Computed values

PBEsol predicts that NbWMo [P3m1] (ε$_{biax}$ = -3% in the (0001) plane, all other strains zero) has a mean distance to the nearest neighbour of 2.670 Å, a shortest distance from Mo to its first shell of neighbours of 2.670 Å and a longest distance from Mo to its first shell of neighbours of 2.761 Å.
PBEsol gives Sn$_{2}$Ge$_{2}$S$_{3}$Se$_{3}$ [C2/m] a density of states within about 0.2 eV of the Fermi level of 0.372 states/eV per atom.
r²SCAN predicts that an ultrathin sheet of ZrPtSe$_{2}$Te$_{2}$ (in-plane ε$_{xx}$ = ε$_{yy}$ = +1.5%) has a mean distance to the nearest neighbour of 2.628 Å, a height between the outermost atoms of 3.361 Å, a shortest distance from Se to its first shell of neighbours of 2.558 Å and a longest distance from Se to its first shell of neighbours of 2.676 Å.
r²SCAN predicts that RhCo [Pm] has a computed band gap of 0.0 eV.
PET-OMat-S (machine-learned potential) gives HfZr$_{2}$TiO$_{8}$ [C222] (+1.6% strain along the [001] axis, no transverse cell relaxation) an energy relative to the unstrained cell of 2.885 meV/atom and a uniaxial stress, positive in tension of 4.114 GPa.
optB88-vdW gives MnCoAl$_{2}$ [P4/mmm] (biaxial ε$_{∥}$ = -1.2%, (110) plane) a density of states within about 0.2 eV of the Fermi level of 0.627 states/eV per atom, a mean Fermi velocity of 3.298 10⁵ m/s, a spin polarisation near the Fermi level of -59.74 % and a largest spin moment on one atom of 1.487 μB.
Stillinger-Weber (force field) gives CdHgS2 [Cm] (+1% uniaxial strain along [100]) a volume of 25 Å³/atom.
PET-OMat-S (machine-learned potential) gives Al$_{2}$NP [Ima2] a shear modulus (Hill average) of 61.20 GPa, a Young's modulus (Hill average) of 155.1 GPa, a highest zone-centre vibration of the computed cell of 626.8 cm⁻¹, an energy relative to the R3m order of -27.95 meV/atom, a Poisson's ratio (Hill average) of 0.267 and a Vickers hardness (empirical estimate) of 9.241 GPa.
PBE+D3(BJ) gives epsilon-InSe [P-6m2] (-0.8% biaxial strain in the (0001) plane) an energy relative to the unstrained cell of 0.891 meV/atom and a mean in-plane stress, positive in tension of -0.609 GPa.
PBEsol predicts that InLiO [P4/mmm] has a formation energy of -1.2 eV/atom.
LDA predicts that TaSbI [P3m1] has a density of states within about 0.2 eV of the Fermi level of 0.733 states/eV per atom and a mean Fermi velocity of 4.119 10⁵ m/s.
PBE predicts that TiTaNb$_{3}$Ru$_{5}$ [Pm] has a formation energy of -0.4 eV/atom.
MACE-MPA-0 (machine-learned potential) gives Ga$_{3}$AlO$_{6}$ [Cm] (biaxial ε$_{∥}$ = -1.6%, (100) plane) an energy relative to the unstrained cell of 4.206 meV/atom and a mean in-plane stress, positive in tension of -3.998 GPa.
GW (G₀W₀@LDA) gives ZrPtSi [F$\bar{4}$3m] (biaxial ε$_{∥}$ = -1.5%, (001) plane) a computed smallest direct gap of 2.452 eV.
PBE predicts that magnesium telluride [Fm$\bar{3}$m] (remark: without LO-TO splitting) has a highest zone-center phonon of 141 cm-1. As measured, MgTe (phase not stated) has a zone-centre TO phonon of 235 cm⁻¹ (300 K, Raman spectroscopy).
PBEsol predicts that Al$_{4}$P$_{2}$BiSb [Pmm2] ([010] axis strained uniaxially by +2.4%) has a lowest optical phonon at the zone centre (negative if imaginary) of 44.76 cm⁻¹.